DFT results

- non-crystalline InGaZnO4, O atom (bonded to 2 In and 1 Zn; 3.72 Å from the defect) at an O vacancy holding one H (charge +1; as H on metal; the missing O was bonded to 1 In, 1 Ga and 1 Zn; nearest metals Ga at 2.0 Å, Zn at 2.0 Å, In at 2.5 Å, Zn at 3.2 Å and In at 3.4 Å): r²SCAN (remark: such values missed their lab check; a learned potential made the glass) ¹⁷O NMR quadrupolar coupling parameter C_Q 4.95 MHz, electric field gradient asymmetry parameter 0.34